{"formula": "Pt7InBi2P2 (platinum indium bismuth phosphide)", "sg": "I4/mmm", "xc": "r2SCAN meta-GGA", "absorption cross section per particle volume (C_abs/V) for a small sphere immersed in water, 400 to 700 nm [μm²/μm³]": 13, "absorption cross section per particle volume (C_abs/V) for a small sphere immersed in water, 700 to 1350 nm [μm²/μm³]": 3.7}